First-principles data

Formula; Symmetry; System; Functional; E_vac − E_VBM [eV]
(100)-oriented ordered Cs₀.₅Li₀.₅Br surface; P4/nmm; 10.5 Å film; DFT-PBE; 6.00